First-principles data

With SOGGA, we obtain for Ga substituting for Ge (site 1 of 3) in Ti5Pt3Ni2Ge5 in C2 (1 in 10) (remark: doubtful: it includes the strain energy of another functional's geometry) a substitution energy of 0.83 eV. With BEEF-vdW, we obtain for the (10-10) facet of MnAl6Si2 in P-62m, no. 189 (5.9 Å thin film) (remark: doubtful) a spin polarisation in the vicinity of the Fermi level of 4.31 %. With hybrid DFT (HSE06), we obtain for the (010) surface of NbVO5 in P21/m (5.5 Å film) an E_vac − E_CBM of 4.42 eV. Calculations on the (11-20) facet of Sc2SbS in R3m, no. 160 (5.6 Å thin film) with DFT-LDA (remark: doubtful: it includes the strain energy of another functional's geometry) yield a γ_surf of 1.22 J/m^2. With DFT (r2SCAN), we obtain for the (010) facet of Au4ZnGe in Fddd, no. 70 (6.7 Å thin film) a theoretical band gap of 0.00 eV. Calculations on the (001) facet of Hf2CuGe in P21/m, no. 11 (14.0 Å thin film) with DFT (PBEsol) yield an electronic DOS in a window of about ±0.2 eV centered on the Fermi energy of 0.804 states/eV per atom. Calculations on a (100)-oriented slab of Ca3Mg2Al7 (approximately 14 Å thick, indexed in the unit cell of the ordered structure) with hybrid DFT (HSE06) (remark: doubtful: a label or description may not fit the structure that was computed) yield an electronic DOS in a window of about ±0.2 eV centered on the Fermi energy of 0.351 states/eV per atom. With hybrid DFT (HSE06), we obtain for a substitutional Si impurity at the Ge site in GaGeSb in P-3m1, no. 164 (1-in-8 replacement) a substitution energy of 0.20 eV. With hybrid DFT (HSE06), we obtain for the (10-11) facet of Ag2Cr2TiSe6 in P-31m, no. 162 (8.3 Å thin film) a theoretical band gap of 1.02 eV. Calculations on Sc6WSb2 in P31m, no. 157 with HISS yield a theoretical energy separation between the highest filled and lowest empty states of 0.000 eV. Calculations on the (101) surface of ZrCo2Ni4 in I4/mmm (11.0 Å film) with BEEF-vdW yield a theoretical band gap of 0.00 eV. With r²SCAN+D3(BJ), we obtain for As3PSe6 in Cm, no. 8 (remark: doubtful) a hole conductivity effective mass (directional harmonic mean) of 0.527 mₑ. Calculations on a neutral Zn antisite on the Nb site in Nb2Pd9Zn in P4/mmm, no. 123 (24 atoms per supercell) with hybrid DFT (HSE06) (remark: doubtful: the average over energy may be far from the value at the Fermi level itself, and can even change the other way) yield an electronic DOS in a window of about ±0.4 eV centered on the Fermi energy of 0.300 states/eV per atom. Calculations on a neutral B vacancy in Al3B2As5 in Cm (30-atom cell) with hybrid DFT (HSE06) yield a theoretical largest gap near E_F of 0.890 eV and a theoretical energy separation between the highest filled and lowest empty states of 0.000 eV. With SOGGA, we obtain for Ga substituting for Co in hcp Co in P63/mmc (1 in 36) (remark: doubtful: it includes the strain energy of another functional's geometry) a substitution energy of -0.52 eV. With PBEsol+D3(BJ), we obtain for a freestanding sheet of In2Ga6Se7S in Cm, no. 8 (1 ML) (remark: doubtful) a VBM depth below vacuum of 5.54 eV. With DFT (PBEsol), we obtain for a neutral vacancy on the Pt sublattice (next to 4 Pt and 8 V) in V3Pt4Ni in Pmmm, no. 47 (supercell size: 32 atoms, reference: pure elements) a defect formation enthalpy ΔH_f of 3.13 eV. Calculations on a neutral vacancy on the Pt sublattice in Ba2Pt6GaAs in R-3m, no. 166 (30 atoms per supercell) with DFT (PBEsol) yield an electronic DOS in a window of about ±0.4 eV centered on the Fermi energy of 0.385 states/eV per atom. Calculations on VPd3 in Pm-3m, no. 221 with DFT (r2SCAN) yield a unit cell dimension a of 3.877 Å. Calculations on a neutral vacancy on the Ga sublattice in Ti3Co2Ga3 in P31m, no. 157 (24 atoms per supercell) with hybrid DFT (HSE06) yield an electronic DOS in a window of about ±0.4 eV centered on the Fermi energy of 0.374 states/eV per atom. Calculations on Cu2P in Fm-3m, no. 225 with MACE-MPA-0 (machine-learned potential) yield an isotropic aggregate V_P of 5.234 km s⁻¹, an isotropic aggregate V_S of 2.687 km s⁻¹ and an elastic Debye temperature θ_D of 371.9 K. With DFT-LDA, we obtain for the (110) facet of Fe4Pt3Ni in P4/mmm, no. 123 (7.5 Å thin film) an electronic DOS in a window of about ±0.2 eV centered on the Fermi energy of 1.123 states/eV per atom, a spin polarisation in the vicinity of the Fermi level of -54.09 % and a largest local spin magnetic moment μ_spin of 3.125 μB. Calculations on a substitutional In impurity at the Al site (next to 12 Al) in Cu2Al5 in R-3m, no. 166 (1-in-35 replacement) with DFT (r2SCAN) yield a unit cell dimension a of 2.799 Å, a c-axis length of 45.38 Å, an average nearest-neighbor distance at the 12-coordinate dopant site of 2.883 Å and a ΔV_atom/V_atom of 1.325 %. With hybrid DFT (HSE06), we obtain for the (110) facet of Al2NP in Pmc21, no. 26 (12.0 Å thin film) a γ_surf of 0.88 J/m^2. Calculations on Ta2Nb2As5P3 in Cm, no. 8 with DFT (r2SCAN) yield a unit cell dimension a of 9.198 Å, a b-axis length of 3.375 Å and a c-axis length of 13.48 Å. Calculations on In substituting for Mo (site 2 of 2) in TaMo3Se6Te2 in P-6m2 (11.1% In) with rev-vdW-DF2 yield an electronic DOS in a window of about ±0.4 eV centered on the Fermi energy of 0.438 states/eV per atom. Calculations on a freestanding sheet of Ga3TeSeS with MVS (remark: doubtful) yield an E_vac − E_CBM of 3.48 eV. With DFT (r2SCAN), we obtain for SrAu2Al2 in I4/mmm a unit cell dimension a of 4.348 Å, a c-axis length of 11.37 Å, a mass density of 8.273 g/cm3, an average nearest-neighbor distance of 2.747 Å and a shortest interatomic contact of 2.584 Å. With PET-OMat-S (machine-learned potential), we obtain for Rb2TiCl4Br2 in I4/mmm an average volume per atom of 31.8 Å³/atom. Calculations on the (110) facet of Sc5Co2 in C2/c, no. 15 (10.8 Å thin film) with DFT (r2SCAN) yield a γ_surf of 1.46 J/m^2. Calculations on a neutral interstitial H atom in Cd2Zn3STe4 in Cm, no. 8 (40 atoms per supercell) with hybrid DFT (HSE06) yield a theoretical largest gap near E_F of 0.736 eV and a theoretical energy separation between the highest filled and lowest empty states of 0.000 eV. With DFT (PBEsol), we obtain for the (10-10) facet of NbV2 in P63/mmc, no. 194 (8.7 Å thin film) an electron work function of 4.18 eV.